First-principles data

cubic C (carbon) in No. 227, interstitial H at the 90° Shockley partial, Burgers vector 1/6⟨112⟩, line along ⟨110⟩, glide plane (111), core structure: glide set, with the double-period reconstruction, one defect per 10.1 Å of line by dielectric-dependent r2SCAN hybrid on r2SCAN geometries (remark: the same calculation in r2SCAN missed its lab check in Si) → binding energy to the dislocation in charge state 0 (positive = attractive) 2.97 eV
gaseous Ga(OH)2F by ωB97X-D3(BJ) → dipole moment 0.75 D